indium zinc oxide (amorphous, 1 In per 2 Zn), Zn atom (bonded to 4 O; 2.77 Å from the defect) at an O vacancy (charge +2; the missing O was bonded to 3 Zn; nearest metals Zn at 2.1 Å, Zn at 2.2 Å, Zn at 2.8 Å, Zn at 2.8 Å and Zn at 3.2 Å) / DFT-r2SCAN (remark: such values missed their lab check; a learned potential made the glass) / ⁶⁷Zn quadrupole coupling constant (C_Q) 28.5 MHz / EFG asymmetry parameter η 0.69
indium zinc oxide (amorphous, 1 In per 5 Zn), Zn atom (bonded to 4 O; 2.31 Å from the defect) at interstitial H (charge +1; as a hydroxyl; nearest metals Zn at 2.3 Å, Zn at 2.3 Å, Zn at 2.6 Å, Zn at 2.6 Å and Zn at 2.7 Å) / HSE06 on r²SCAN geometries (remark: such values missed their lab check; a learned potential made the glass; the sign means little, as η is near 1) / ⁶⁷Zn quadrupole coupling constant (C_Q) 13.6 MHz
amorphous In-Zn oxide (In:Zn = 1:3), Zn atom (bonded to 4 O; 3.82 Å from the defect) at an O vacancy (charge 0; the missing O was bonded to 2 In and 1 Zn; nearest metals Zn at 1.2 Å, In at 1.9 Å, In at 2.1 Å, Zn at 3.2 Å and Zn at 3.4 Å) / HSE06 on r²SCAN geometries (remark: such values missed their lab check; a learned potential made the glass) / ⁶⁷Zn quadrupole coupling constant (C_Q) 30.0 MHz
amorphous Ga-Zn oxide (Ga:Zn = 2:1), Zn atom (bonded to 3 O at 1.90 to 1.94 Å), defect-free, quenched sample 3 / DFT-r2SCAN (remark: such values missed their lab check; a learned potential made the glass) / ⁶⁷Zn quadrupole coupling constant (C_Q) 48.9 MHz / EFG asymmetry parameter η 0.34
gallium zinc oxide (amorphous, 1 Ga per 5 Zn), Zn atom (bonded to 4 O; 4.00 Å from the defect) at interstitial H (charge -1; as H on metal; nearest metals Zn at 1.6 Å, Zn at 1.7 Å, Zn at 2.7 Å, Zn at 2.9 Å and Zn at 3.0 Å) / DFT-r2SCAN (remark: such values missed their lab check; a learned potential made the glass; usually not the lowest form at this charge; includes a lasting rearrangement of the glass) / ⁶⁷Zn quadrupole coupling constant (C_Q) -24.7 MHz / EFG asymmetry parameter η 0.81
amorphous Ga-Zn oxide (Ga:Zn = 1:1), Zn atom (bonded to 4 O at 1.97 to 2.12 Å), defect-free, quenched sample 8 / HSE06 on r²SCAN geometries (remark: such values missed their lab check; a learned potential made the glass; the sign means little, as η is near 1) / ⁶⁷Zn quadrupole coupling constant (C_Q) 19.5 MHz
amorphous InGaZnO_x (In/Ga/Zn molar ratio 3/1/2), Zn atom (bonded to 4 O and 1 H; to 4 O without the defect; 2.05 Å from the defect) at an O vacancy holding one H (charge -1; as H on metal; the missing O was bonded to 1 In and 3 Zn; nearest metals Zn at 1.7 Å, Zn at 1.9 Å, In at 2.0 Å, Zn at 2.1 Å and Zn at 3.3 Å) / HSE06 on r²SCAN geometries (remark: such values missed their lab check; a learned potential made the glass; it may ionize in a larger cell; metals trap two of the electrons, and in HSE06 such forms are almost never as stable as charge +1) / ⁶⁷Zn quadrupole coupling constant (C_Q) 21.3 MHz
amorphous Ga-Zn oxide (Ga:Zn = 1:2), Zn atom (neighbours O at 1.95, 1.96 and 2.05 Å; H at 1.64 Å; nearest metal Zn at 2.65 Å; 1.64 Å from the defect) at an O vacancy holding two H (charge +2; as one H on metal and a hydroxyl; the missing O was bonded to 1 Ga and 3 Zn; nearest metals Zn at 1.7 Å, Zn at 2.0 Å, Zn at 2.9 Å, Ga at 3.0 Å and Zn at 3.1 Å) / DFT-r2SCAN (remark: such values missed their lab check; a learned potential made the glass; includes a lasting rearrangement of the glass) / ⁶⁷Zn quadrupole coupling constant (C_Q) 15.3 MHz / EFG asymmetry parameter η 0.77
amorphous InGaZnO_x (In/Ga/Zn molar ratio 1/3/6), Zn atom (bonded to 4 O; 2.98 Å from the defect) (the higher in coupling of 2 such) at interstitial H (charge -1; as H on metal; nearest metals In at 1.8 Å, Zn at 1.9 Å, Zn at 2.5 Å, Zn at 3.0 Å and Zn at 3.0 Å) / HSE06 on r²SCAN geometries (remark: such values missed their lab check; a learned potential made the glass; usually not the lowest form at this charge) / ⁶⁷Zn quadrupole coupling constant (C_Q) 11.9 MHz
amorphous In-Ga-Zn oxide (In:Ga:Zn = 3:2:1), Zn atom (bonded to 4 O at 1.88 to 2.22 Å), defect-free, quenched sample 4 / DFT-r2SCAN (remark: such values missed their lab check; a learned potential made the glass) / ⁶⁷Zn quadrupole coupling constant (C_Q) -28.1 MHz / EFG asymmetry parameter η 0.66
indium zinc oxide (amorphous, 1 In per 1 Zn), Zn atom (bonded to 4 O; 2.72 Å from the defect) at interstitial H (charge -1; as a hydroxyl; nearest metals Zn at 2.5 Å, Zn at 2.7 Å, In at 2.8 Å, In at 2.8 Å and In at 3.0 Å) / LAK on r²SCAN geometries (remark: such values missed their lab check; a learned potential made the glass; it may ionize in a larger cell; metals trap two of the electrons, and in HSE06 such forms are almost never as stable as charge +1) / ⁶⁷Zn quadrupole coupling constant (C_Q) 10.1 MHz
amorphous InGaZnO_x (In/Ga/Zn molar ratio 1/1/2), Zn atom (bonded to 4 O at 1.94 to 2.14 Å) (the higher in coupling of 2 such), melt-quench model no. 7, without defects / HSE06 on r²SCAN geometries (remark: such values missed their lab check; a learned potential made the glass) / ⁶⁷Zn quadrupole coupling constant (C_Q) 25.3 MHz
amorphous InGaZnO_x (In/Ga/Zn molar ratio 2/1/3), Zn atom (bonded to 4 O at 1.99 to 2.10 Å), melt-quench model no. 6, without defects / HSE06 on r²SCAN geometries (remark: such values missed their lab check; a learned potential made the glass) / ⁶⁷Zn quadrupole coupling constant (C_Q) -22.1 MHz